Computed values

Within optB86b-vdW, the AbA CaC AcA CbC stacking polytype of 4-layer WSe2 (sites lettered from the bottom, anions in capitals) (remark: not checked against measurements) is found to have an energy of the valence band top measured from the vacuum level above of -5.110 eV and a vacuum-aligned CBM (top-side vacuum reference) of -4.000 eV.

a bilayer of PtSSe (S-Pt-Se from the bottom) on H-MoTe2 in AbA CbA stacking (sites lettered from the bottom, anions in capitals, strained to a common lattice) was studied in HSE06 on r2SCAN+rVV10 geometries (remark: not checked against measurements), where its vacuum-aligned VBM at K (upper-side vacuum) equals -4.777 eV, its layer 1 contribution to the VBM (layers counted from the bottom) equals 98 %, its layer 2 contribution to the VBM (layers counted from the bottom) equals 2 %, its conduction band edge at a fraction 0.77 of the path from Γ to K with respect to the vacuum level above the slab equals -3.882 eV, its fraction of the CBM state localized on layer 1 from the bottom equals 8 % and its fraction of the CBM state localized on layer 2 from the bottom equals 92 %.

Within r2SCAN+rVV10, few-layer MoS2 (N = 6, stacking order AbA BcB AbA BcB AbA BcB) (sites lettered from the bottom, anions in capitals) (remark: not checked against measurements) is found to have an energy of the valence band top at the Gamma point measured from the vacuum level above of -5.527 eV, a layer 1 contribution to the VBM (layers counted from the bottom) of 4 %, a layer 2 contribution to the VBM (layers counted from the bottom) of 18 %, a layer 3 contribution to the VBM (layers counted from the bottom) of 29 %, a layer 4 contribution to the VBM (layers counted from the bottom) of 31 % and a layer 5 contribution to the VBM (layers counted from the bottom) of 16 %.

Within HSE06 on r2SCAN+rVV10 geometries, a 5-layer stack of BN in Ab Bc Ca Ac Cb stacking (sites lettered from the bottom, anions in capitals) (remark: not checked against measurements) is found to have a vacuum-aligned VBM at K (upper-side vacuum) of -6.277 eV, a layer 1 contribution to the VBM (layers counted from the bottom) of 100 %, a layer 2 contribution to the VBM (layers counted from the bottom) of 0.00 %, a layer 3 contribution to the VBM (layers counted from the bottom) of 0.00 %, a layer 4 contribution to the VBM (layers counted from the bottom) of 0.00 % and a layer 5 contribution to the VBM (layers counted from the bottom) of 0.00 %.

a 5-layer stack of MoSe2 in AbA BcB AbA BcB AbA stacking (sites lettered from the bottom, anions in capitals) was studied in rev-vdW-DF2 with spin-orbit coupling (remark: not checked against measurements), where its energy of the valence band top at the Gamma point measured from the vacuum level above equals -5.175 eV, its layer 1 contribution to the VBM (layers counted from the bottom) equals 6 %, its layer 2 contribution to the VBM (layers counted from the bottom) equals 27 %, its layer 3 contribution to the VBM (layers counted from the bottom) equals 35 %, its layer 4 contribution to the VBM (layers counted from the bottom) equals 27 % and its layer 5 contribution to the VBM (layers counted from the bottom) equals 6 %.

a 4-layer stack of InSe in AbbA BccB CaaC AccA stacking (sites lettered from the bottom, anions in capitals) was studied in optB86b-vdW (remark: not checked against measurements), where its energy of the valence band top measured from the vacuum level above equals -5.617 eV and its vacuum-aligned CBM (top-side vacuum reference) equals -4.940 eV.

Within optB86b-vdW, ZrSe2 on GaSe (antiparallel heterobilayer, AbbA CbA stacking) (sites lettered from the bottom, anions in capitals, strained to a common lattice) (remark: not checked against measurements) is found to have an energy of the valence band top measured from the vacuum level above of -5.743 eV and a vacuum-aligned CBM (top-side vacuum reference) of -5.329 eV.

Within optB86b-vdW, a 5-layer stack of WS2 in AbA BcB CaC AbA CaC stacking (sites lettered from the bottom, anions in capitals) (remark: not checked against measurements) is found to have an energy of the valence band top measured from the vacuum level above of -5.318 eV and a vacuum-aligned CBM (top-side vacuum reference) of -4.235 eV.